Calculated properties

Formula	Symmetry	Theory	K0 [GPa]
Zn2TiON2	#4	r²SCAN	155